Computed values

(100)-oriented As2CaPd2 surface in #139, 8.6 Å film by GGA-PBEsol -> work function φ 4.2 eV
Hf3N4Zr in #123, neutral V_Zr, 32-atom cell by r²SCAN -> mean density of states in a window of roughly ±0.4 eV centred on E_F 0.248 states/eV per atom
(110)-oriented anatase O2Ti surface in #141, 6.7 Å film by HSE -> calculated E_g 3.8 eV [experiment: bulk O2Ti (anatase, I41/amd): band gap 3.28 eV (commercial powder, 9 m2/g)]
Hf2Se6V in #12, 2D form, 2 layers by PBE+D3(BJ) -> work function φ 5.4 eV